- CaHf3Zr2N6 [C2/m, monoclinic]: r2SCAN electrons per atom (filled shells, Hf 5d) 2.2, band centre from the Fermi level (filled shells, Hf 5d) -4.87 eV, electrons per atom (filled shells, Zr 4d) 2.5, band centre from the Fermi level (filled shells, Zr 4d) -3.80 eV, electrons per atom (filled shells, N 2p) 4.2, band centre from the Fermi level (filled shells, N 2p) -4.99 eV